{"formula": "BaPbSnO4", "sg": "Cmcm", "xc": "SCAN0", "calculated energy gap [eV]": 4.78}
{"formula": "D022 Ni3W", "xc": "AM05", "density of states within about 0.2 eV of the Fermi energy [states/eV per atom]": 0.671, "average Fermi velocity [10⁵ m/s]": 3.143}
{"formula": "Cu2Rh", "sg": "P-62m", "xc": "hybrid DFT (HSE06)", "magnetization M [μ_B/atom]": 0.25}
{"formula": "CsKPdI2Cl2", "sg": "P2/m", "xc": "r²SCAN+rVV10", "remark": "doubtful: it includes the strain energy of another functional's geometry", "enthalpy of formation [eV per atom]": -1.48}